First-principles data

Nb2O2F3 (space group C2/c), (100)-oriented surface by HSE06, as a correction to r²SCAN+rVV10 -> ionization energy I from DFT-HSE06 5.98 eV, EA (HSE06, most stable surface) 4.95 eV
Ta5C3N3 (space group C2/m), (101) surface by r2SCAN -> specific surface energy 1.5 J m⁻²